Computed values

We ran DFT-r2SCAN on TaWRh6 (No. 123) and found that its EFG tensor eigenvalue Vzz for Ta is -1.02 ×10²¹ V/m², its ηQ(Ta) is 0.00, its magnitude of the Ta quadrupole coupling constant is 78.5 MHz, its highest zero-field quadrupole resonance frequency of the Ta nuclei is 16.8 MHz, its EFG tensor eigenvalue Vzz for W is 1.55 ×10²¹ V/m² and its ηQ(W) is 0.00.
When Y2CoGe2 (No. 12) is calculated with DFT-r2SCAN, the paramagnetic Curie–Weiss temperature is 133 K.
We ran DFT-r2SCAN on SrCaAl2Si2 (P-3m1) and found that its shear elastic modulus is 42.9 GPa, its Young's modulus is 103 GPa, its transverse contraction ratio is 0.20, its mass density is 2.78 g/cm3, its B is 53.3 GPa and its A^U is 0.42.
We ran DFT-r2SCAN on LaSc2P3 (No. 164) and found that its EFG tensor eigenvalue Vzz for La is -1.86 ×10²¹ V/m², its ηQ(La) is 0.00, its magnitude of the La quadrupole coupling constant is 9.25 MHz, its highest zero-field quadrupole resonance frequency of the La nuclei is 1.98 MHz, its EFG tensor eigenvalue Vzz for Sc is 0.12 ×10²¹ V/m² and its ηQ(Sc) is 0.00.
We ran DFT-r2SCAN on SrMg2Pd3 (No. 191) and found that its hyperbolic window width is 0.00 eV and its ⟨ε2^inter⟩ (800–2500 nm) is 23.
When GaSnSbO6 (No. 163) is calculated with r2SCAN shifted to the HSE06 gap, the energy at which direct absorption first reaches 1 per micrometre is 3.11 eV, the theoretical absorption onset relative to the band gap is 0.11 eV, the energy at which direct absorption first reaches 10 per micrometre is 5.58 eV, the coefficient of direct absorption for 589 nm light is 0.00 per μm and the photovoltaic efficiency limit of a 0.5 μm film from direct optical transitions is 3.3 %.
We ran DFT-r2SCAN on Ca2MgAsP (No. 36) and found that its rate of change of the band gap with pressure is -84.5 meV/GPa, its theoretical ∂Eg/∂(ln V) is 3.94 eV, its theoretical logarithmic volume derivative of the minimum direct bandgap is 3.26 eV and its B is 46.6 GPa.
We ran DFT-r2SCAN on SrLa4Al4TiO15 (No. 65) and found that its 5d-projected electron count per La site in the occupied bands is 1.1, its occupied La 5d band center relative to the valence band maximum is -2.66 eV, its 4f-projected electron count per La site in the occupied bands is 0.2, its occupied La 4f band center relative to the valence band maximum is -1.63 eV, its 3p-projected electron count per Al site in the occupied bands is 0.6 and its occupied Al 3p band center relative to the valence band maximum is -3.91 eV.
When Cs6Br2ClF3 (No. 12) is calculated with r2SCAN+rVV10, the effective mass of electrons is 0.41 m0.
When Ra3Fe2O6 (I4/mmm) is calculated with r2SCAN+U, the 3d-projected electron count per Fe site in the occupied bands is 5.8, the occupied Fe 3d band center relative to the valence band maximum is -5.20 eV, the 2p-projected electron count per O site in the occupied bands is 5.3 and the occupied O 2p band center relative to the valence band maximum is -1.74 eV.
We ran DFT-r2SCAN on Ti6CN2 (No. 136) and found that its unscreened free-electron (Drude) plasma energy is 3.38 eV, its smallest eigenvalue of the unscreened plasma frequency tensor is 3.04 eV, its lowest plasmon frequency is 13.45 eV, its solar energy absorption of an opaque layer is 49 %, its fraction of daylight transmitted by a 10-nm-thick film is 26 % and its hyperbolic window width is 0.00 eV.
When C3H7NO7Zn (No. 19) is calculated with r2SCAN+rVV10 shifted to the HSE06 gap, the na(589 nm) is 1.57, the refractive index n along [010] at λ = 589 nm is 1.57 and the refractive index at 589 nm for light polarized along c is 1.53.
We ran DFT-r2SCAN on Sr5Au4Ge (No. 123) and found that its hyperbolic window width is 0.00 eV and its ⟨ε2^inter⟩ (800–2500 nm) is 20.
We ran DFT-r2SCAN on LiNbO3 (Pnma) and found that its 4d-projected electron count per Nb site in the occupied bands is 2.5, its occupied Nb 4d band center relative to the valence band maximum is -3.40 eV, its 2p-projected electron count per O site in the occupied bands is 4.9 and its occupied O 2p band center relative to the valence band maximum is -1.90 eV.
We ran DFT-r2SCAN on AuZn12Ga6 (R-3) and found that its Au 5d partial density of states at the Fermi level per eV per Au atom is 0.055, its Zn 3d partial density of states at the Fermi level per eV per Zn atom is 0.009, its Ga 4s partial density of states at the Fermi level per eV per Ga atom is 0.093 and its Ga 4p partial density of states at the Fermi level per eV per Ga atom is 0.41.
We ran r2SCAN+rVV10 on KTlCaBr6 (No. 163) and found that its EFG tensor eigenvalue Vzz for Ca is 0.29 ×10²¹ V/m², its ηQ(Ca) is 0.00, its magnitude of the Ca quadrupole coupling constant is 0.285 MHz, its highest zero-field quadrupole resonance frequency of the Ca nuclei is 0.061 MHz, its EFG tensor eigenvalue Vzz for Br is 26.3 ×10²¹ V/m² and its ηQ(Br) is 0.42.
When Bi2O2(BO3) (Cmc21) is calculated with DFT-r2SCAN, the stiffness matrix element C11 is 174 GPa, the stiffness matrix element C12 is 84.8 GPa, the stiffness matrix element C13 is 40.1 GPa, the stiffness matrix element C22 is 186 GPa, the stiffness matrix element C23 is 33.3 GPa and the stiffness matrix element C33 is 114 GPa.
We ran DFT-r2SCAN on Y3Mg9Pd2 (No. 71) and found that its ratio of absorption cross-section to particle volume for a small sphere suspended in water at wavelengths of 400 to 700 nm is 25 μm²/μm³ and its ratio of absorption cross-section to particle volume for a small sphere suspended in water at wavelengths of 700 to 1350 nm is 5.0 μm²/μm³.
We ran r2SCAN+rVV10 on (SeBr3)(IBr2) (No. 2) and found that its NN Se–Br separation is 2.34 Å and its NN I–Br separation is 2.71 Å.
When Nb2Cr3Al (No. 166) is calculated with DFT-r2SCAN, the intraband plasma frequency is 4.16 eV, the root mean square (RMS) electron velocity on the Fermi surface is 4.14 ×10⁵ m/s, the ρλ is 12.2 ×10⁻¹⁶ Ω m², the minimum plasma energy ħω_p is 3.76 eV, the plasma frequency along the direction where it is highest is 4.35 eV and the ρ0λ along the best axis is 11.1 ×10⁻¹⁶ Ω m².
When C3N3Cl3 (No. 15) is calculated with r2SCAN+rVV10, the mean Bader effective charge QB of C is 1.34 e, the mean Bader effective charge QB of N is -1.22 e and the mean Bader effective charge QB of Cl is -0.12 e.
We ran r2SCAN shifted to the HSE06 gap on Rb2CuAuH6 (No. 139) and found that its theoretical absorption onset relative to the band gap is 0.03 eV, its energy at which direct absorption first reaches 10 per micrometre is 2.62 eV, its coefficient of direct absorption for 589 nm light is 0.00 per μm and its photovoltaic efficiency limit of a 0.5 μm film from direct optical transitions is 11.0 %.
When the 121Sb Mössbauer spectrum of CoRuSb4 (No. 10) is calculated with DFT-r2SCAN, the mean isomer shift δ with respect to InSb is -0.21 mm/s.
When K3CuO3 (P-1) is calculated with DFT-r2SCAN, the NN Cu–O separation is 1.82 Å and the NN K–O separation is 2.58 Å.